Computed values

C15 HfCo2 [Fd-3m], (211) surface / DFT (r2SCAN) / surface energy: 2.6 J/m²
ordered Sb₂Te₁.₅Se₁.₅ [Cm], (100) surface / r2SCAN+rVV10 / surface energy: 0.2 J/m²
HfTi3N4 [Cmmm], (010) surface / DFT (r2SCAN) / surface energy: 1.5 J/m²
Ta₄CN₃ [R3m], (011̄2) surface / DFT (r2SCAN) / surface energy: 2.4 J/m²
Sc₆Al₂N [Fm3̄m], (311) surface / DFT (r2SCAN) / surface energy: 1.6 J/m²
Nb₃Ir₂B₄ [Immm], (170) surface / DFT (r2SCAN) / surface energy: 2.5 J/m²
ScMoGe [Pnma], (210) surface / DFT (r2SCAN) / surface energy: 1.8 J/m²
LaSF [P6₃/mmc], (101̄0) surface / DFT (r2SCAN) / surface energy: 0.6 J/m²
Cu4SnSiTe6 [P1], (010) surface / r2SCAN+rVV10 / surface energy: 0.5 J/m²
PrRuGe₂ [Cmcm], (131) surface / DFT (r2SCAN) / surface energy: 1.0 J/m²
Cs2HgCl4 [Pnma], (101) surface / r2SCAN+rVV10 / surface energy: 0.2 J/m²
MoB₂S₄ [R3], (0001) surface / r2SCAN+rVV10 / surface energy: 0.1 J/m²
Ta₂Te₃ [C2/m], (201̄) surface / optB86b-vdW / surface energy: 0.2 J/m²
orthorhombic LaRhO₃, (011) surface / DFT (PBEsol) (remark: may be polar) / surface energy: 1.5 J/m²
KBa₆SrBi₃Te₃ [R3], (213̄1) surface / r2SCAN+rVV10 (remark: may be polar) / surface energy: 0.6 J/m²
ScHf₂N [C222₁], (010) surface / DFT (r2SCAN) / surface energy: 1.8 J/m²